Simulation summary

1. I⁻ + InI⁺ ion-pair channel of gas-phase InI2 under electron impact: r2SCAN-D4//ωB97X-D3(BJ) (remark: not checked against measurements) reaction threshold energy from thermochemistry at 0 K 6.90 eV
2. the gas-phase dissociative ionization e⁻ + GeCl2Br → GeClBr + Cl⁺ + 2 e⁻: r2SCAN-D4//ωB97X-D3(BJ) (remark: not checked against measurements) reaction threshold energy from thermochemistry at 0 K 15.20 eV
3. gas-phase ion-pair formation e⁻ + Mo(NtBu)2(NH2) → Mo(NtBu)(NH2)⁻ + NtBu⁺ (rearranged) + e⁻: ωB97M-V//ωB97X-D3(BJ) (remark: not checked against measurements) reaction threshold energy from thermochemistry at 0 K 9.75 eV
4. the gas-phase dissociative electron attachment e⁻ + CHFClBr → CHFBr + Cl⁻: B2GP-PLYP-D3(BJ)//ωB97X-D3(BJ) (remark: not checked against measurements) reaction threshold energy from thermochemistry at 0 K -0.17 eV
5. the gas-phase dissociative electron attachment e⁻ + MoOClBr → MoOCl + Br⁻: PBE0-D3(BJ)//ωB97X-D3(BJ) (remark: not checked against measurements) reaction threshold energy from thermochemistry at 0 K 0.53 eV
6. the gas-phase dissociative electron attachment e⁻ + GeMe2(vinyl) → GeMe(vinyl) + CH3⁻: PBE0-D3(BJ)//ωB97X-D3(BJ) (remark: not checked against measurements) reaction threshold energy from thermochemistry at 0 K 2.14 eV
7. gas-phase dissociative electron attachment e⁻ + MoCl3(NEtMe) → MoCl2(NEtMe)⁻ + Cl: r2SCAN-D4//ωB97X-D3(BJ) (remark: not checked against measurements) reaction threshold energy from thermochemistry at 0 K 2.44 eV
8. the gas-phase dissociative ionization e⁻ + MoCpH(CO)3 → MoCpH(CO)2⁺ + CO + 2 e⁻: ωB97M-V//ωB97X-D3(BJ) (remark: not checked against measurements; far from the other functionals) reaction threshold energy from thermochemistry at 0 K 9.10 eV
9. gas-phase dissociative ionization e⁻ + AlH3(NMe3) → AlH3 + NMe3⁺ + 2 e⁻: PBE0-D3(BJ)//ωB97X-D3(BJ) (remark: not checked against measurements) reaction threshold energy from thermochemistry at 0 K 8.93 eV
10. the gas-phase dissociative ionization e⁻ + SiHFClI → SiHFI⁺ + Cl + 2 e⁻: PBE0-D3(BJ)//ωB97X-D3(BJ) (remark: not checked against measurements) reaction threshold energy from thermochemistry at 0 K 12.46 eV
11. reaction GaHFCl(g) + e⁻ → GaHCl⁺(g) + F(g) + 2e⁻: PBE0-D3(BJ)//ωB97X-D3(BJ) (remark: not checked against measurements) reaction threshold energy from thermochemistry at 0 K 12.84 eV
12. dissociative (e,2e) ionization of gas-phase WCl5(AsH3) to AsH3⁺ and neutral WCl5: ωB97M-V//ωB97X-D3(BJ) (remark: not checked against measurements) reaction threshold energy from thermochemistry at 0 K 10.19 eV
13. gas-phase dissociative ionization e⁻ + PHMe → PMe⁺ + H + 2 e⁻: r2SCAN-D4//ωB97X-D3(BJ) (remark: not checked against measurements) reaction threshold energy from thermochemistry at 0 K 12.11 eV
14. gas-phase dissociative electron attachment e⁻ + Zr(NMe2)(OH) → Zr(OH) + NMe2⁻: PBE0-D3(BJ)//ωB97X-D3(BJ) (remark: not checked against measurements; a ground state's spin is unsure) reaction threshold energy from thermochemistry at 0 K 3.41 eV
15. gas-phase electron-impact dissociative ionization e + InCl2(OCH2CF3) → InCl2⁺ + OCH2CF3 + 2e: PBE0-D3(BJ)//ωB97X-D3(BJ) (remark: not checked against measurements) reaction threshold energy from thermochemistry at 0 K 11.03 eV
16. the gas-phase dissociative ionization e⁻ + SnF(NH2)2 → Sn(NH2)2⁺ + F + 2 e⁻: PBE0-D3(BJ)//ωB97X-D3(BJ) (remark: not checked against measurements) reaction threshold energy from thermochemistry at 0 K 11.50 eV